DFT results

Compound	System	Functional	Remark	Result
monoclinic hafnium(IV) oxide	aluminum substituting for hafnium complexed with a vacant oxygen site, charge 0, spin 1/2, on the O site with 3 Hf at a mean 2.08 Å, about C1 symmetry, nucleus: Al with 5 O at 1.84 to 2.05 Å, part of the defect, 4.31 Å from the atom with the most spin	PBEsol on HSE06 geometries	-	²⁷Al CQ 8.39 MHz; spin density integrated over the atom's Voronoi cell 0.071 electrons
SiO₂/Si₀.₇₅Ge₀.₂₅(001) strained to Si	Si dangling bond (backed by two Si and one Ge, a model of the Pb1 centre) (charge -1; 0.7 Å into the Si0.75Ge0.25 from the interface; nearest its centre are Si at 0.0 Å, Si at 2.3 Å and Si at 2.3 Å) in a stack	PBEsol on HSE06 geometries	atoms' shifts narrowly missed their lab check; one small model of the interface; the alloy is an ordered stand-in	defect-induced initial-state ΔEB(O 1s) for one atom at a distance of 3.4 Å from the defect center -0.49 eV; defect-induced initial-state ΔEB(O 1s) for one atom at a distance of 3.6 Å from the defect center -0.47 eV; defect-induced Si 2p core-level binding energy shift (initial-state approximation, single atom at 3.6 Å from the defect centre, lower-valued of 2 groups there) -0.38 eV; defect-induced initial-state Si 2p binding-energy shift for one atom 3.6 Å from the defect center (higher-valued of 2 site types at that distance) -0.27 eV; defect-induced initial-state ΔEB(O 1s) for one atom at a distance of 3.8 Å from the defect center -0.34 eV; defect-induced initial-state ΔEB(Si 2p) for one atom at a distance of 3.8 Å from the defect center -0.40 eV
gaseous Bi(SiH3)3	name: tris(silyl)bismuth	binary-encounter-Bethe (BEB) theory on Hartree-Fock orbitals with an ωB97M-V threshold	not checked against measurements	peak value of the total electron ionisation cross-section Q_ion 18.6 Å²; electron energy E_max at peak ionization cross section 56 eV
wurtzite AlN alloyed with Er at 25% of the cation sites	stress-free, one quasi-random Al36Er12N48 cell, uniform polarization reversal through the layered hexagonal structure	r2SCAN+rVV10	not checked against measurements	switching barrier Eb 225.9 meV per formula unit; energy difference between the reversed and initial states at fixed dopant positions 9.6 meV per formula unit; Psp (half the switching charge along c) 113.7 μC/cm2
aqueous-phase conversion of [Fe(H₂O)₆]³⁺ to [Fe(C₂H₄NO₂)(H₂O)₄]²⁺ by uptake of C₂H₄NO₂⁻ and loss of 2 H₂O	ligand, in any protonation state: acetohydroxamate	PBE0-D3(BJ)/SMD//B3LYP-D4 with 12 explicit outer waters	the same calculation in ωB97M-V/SMD missed its lab check; the method's mean absolute error on like measurements is 2.2 log units	log10 of the complex formation constant at 25 °C 13.0
α-tin(II) oxide	platinum at an interstitial site	r2SCAN+rVV10	-	Q_Bader(Pt), q = 0 -1.07 e
Si(111) surface with each topmost Si atom bonded to one H atom	etch step (*Si)SiH(OH)2 + HF(g) → *SiH + SiHF(OH)2(g) (HF breaking the last Si-Si back bond), 1.15 nm² cell	transition-state theory on rev-vdW-DF2//r2SCAN+rVV10	r2SCAN+rVV10 missed its lab check on barriers	log10(r/s⁻¹) for barrier crossing per vacant site from the gas at 1 Torr and 25 °C -13.8; log10(r/s⁻¹) for barrier crossing per vacant site from the gas at 1 Torr and 250 °C -6.9; log10(r/s⁻¹) for barrier crossing per vacant site from the gas at 1 Torr and 600 °C -3.2; decadic logarithm of the barrier-crossing rate constant in s⁻¹ from the adsorbed state at 25 °C -10.2; decadic logarithm of the barrier-crossing rate constant in s⁻¹ from the adsorbed state at 250 °C -0.6; decadic logarithm of the barrier-crossing rate constant in s⁻¹ from the adsorbed state at 600 °C 4.6
a-Al₂O₃ with a surface OH coverage of 7.2 per nm²	reaction [C2H5S]* + MoCl5 → Cl* + [C2H5S]MoCl4 at a full inhibitor layer of ethanethiol (bound by EtSH + OH* → C2H5S* + H2O; 4.5 per nm²), less one molecule per cell,, 1.11 nm² cell	r2SCAN+rVV10	not checked against measurements; from a constrained structure, not a true saddle; one patch of a glass that a learned potential made; the slab has a lower form	transition-state energy relative to the separated reactants -0.64 eV; transition-state energy relative to the adsorbed state 0.85 eV
bare amorphous InGaZnO4	Cl atom (bonded to Al) of intact adsorbed AlCl3, coverage 0.86 per nm²	PBEsol ΔSCF on r2SCAN+rVV10 geometries	its lab check passed, but had no case like this; one small patch, and a learned potential made the glass	Cl 2p3/2 XPS binding energy referred to the vacuum level of the surface before adsorption and calibrated to a single measured peak 204.28 eV
BNB* → BN* + B* on Ru(10-15)	-	harmonic transition-state theory on optB88-vdW//rev-vdW-DF2	the same calculation in rev-vdW-DF2 missed its lab check on barriers	log₁₀ of the forward rate constant kf (s⁻¹) at 200 °C 0.7; log₁₀ of the forward rate constant kf (s⁻¹) at 300 °C 2.9; log₁₀ of the forward rate constant kf (s⁻¹) at 400 °C 4.4; base-10 logarithm of the per-site reverse rate constant in s⁻¹ at 300 °C and unit coverages 0.5
hydroxylated m-ZrO₂(-111) with 4.5 bridging OH/nm²	reaction butanal → C4H8O* (in which its C bonds to the surface's O), 1.33 nm² cell, gas at 10 Pa	transition-state theory on rev-vdW-DF2//r2SCAN+rVV10	this method missed its lab check on sticking probabilities; a higher saddle may lie on the way; includes a rearrangement of the surface; no saddle was found	log10 of the site-normalized forward reaction rate in s⁻¹ at 250 °C, treating the reaction as irreversible 4.4
(2×1)-reconstructed Ge(100) surface with each dimer atom capped by a single H	etch step (*Ge)2(*GeH)GeH + CF2(g) → (*Ge)(*GeH)GeH-CF2-*Ge (CF2 inserting into the Ge-Ge back bond), 1.28 nm² cell	r2SCAN+rVV10	-	ΔZPE‡ (relative to the adsorbed state) 0.02 eV; change in zero-point energy from the separated reactants to the transition state 0.05 eV; ΔZPE_ads (before reaction) 0.04 eV; change in zero-point energy from the separated reactants to the product 0.10 eV
Si₃N₄ (amorphous, surface F: 4.3 nm⁻², surface NH: 4.3 nm⁻²)	etch step F2(g) → F (on a further H) + F (on a further N), with the surface's N-H parted, which frees HF (the first reaction of F2 near the Si-N back bond of (*N)SiF3; once the site has reacted with 2 HF), at a site with one Si that starts bonded to F at 1.57, F at 1.58, F at 1.58 and N at 1.67 Å, 1.16 nm² cell	r2SCAN+rVV10	this method missed its lab check on barriers; another bond may react more easily; its edge-sharing tetrahedra may be unusually reactive; no saddle was found; one patch of a glass that a learned potential made; one site of one small amorphous model; the barrier from the intact adsorbed state is unknown; the surface is metastable, as it has a lower form	E_act (measured from the beginning of the reaction pathway) 0.00 eV
freestanding (111)-oriented Hf₀.₅Zr₀.₅O₂ thin film 3 cation layers thick, cut from the ferroelectric orthorhombic Pca2_1 phase	polar axis c, Hf and Zr in alternate planes, with 4 H2O taken up on each face per 45 Å² cell	r2SCAN+rVV10	not checked against measurements	effective coordination number CN_eff for cation plane 1, starting from the surface with positive polarization charge 6.5; effective coordination number CN_eff for cation plane 2, starting from the surface with positive polarization charge 6.5; effective coordination number CN_eff for cation plane 3, starting from the surface with positive polarization charge 6.7
Si₀.₅Ge₀.₅(100)-(2×1):Cl surface (one Cl on each dimer atom) with 6.5 O per nm² then adsorbed	1.23 nm² cell	r2SCAN+rVV10	a rebuilt layer, which a real surface needn't reach; one random arrangement of the alloy	mean Bader charge of added O bonded to 2 Si -1.68 e; average O–Si distance for added O with 2 bonded Si neighbours 1.631 Å
bond-switch-generated a-SiO₂ of normal density	one Ne atom, at one cell's bottleneck, centred 2.52 Å from the nearest atom of the undisturbed glass, closest contact Ne to O 2.59 Å	r2SCAN on r2SCAN+rVV10 geometries	the same calculation in r2SCAN+rVV10 missed its lab check on average over such films; the glass is a bond-switching model	ETS − E_gas for permeation (TS: highest point of the easiest path through the glass, gas: free-gas reference state) 0.08 eV; overall diffusion barrier along the optimal minimum-energy path (MEP) through the glass, referenced to the lowest-energy site 0.14 eV